Calculated properties

When the elementary step ZrF<sub>4</sub>(ads) + AlI<sub>3</sub>(ads) → AlFI<sub>3</sub>(ads) + ZrF<sub>3</sub>(ads) on Al-terminated D0_23 ZrAl<sub>3</sub>(110) is calculated with rev-vdW-DF2 (remark: close to its periodic image, so may depend on the cell's size; further bonds break past the saddle), the Zr-F distance in the transition state (breaking bond) is 2.89 Å, the F-Al distance in the transition state (forming bond) is 1.98 Å, the magnitude of the transition state's imaginary frequency (rigid slab) is 44 cm-1, the net Bader charge on the adsorbate in the transition state is -2.29 e and the zero-point correction to the forward barrier is -0.03 eV.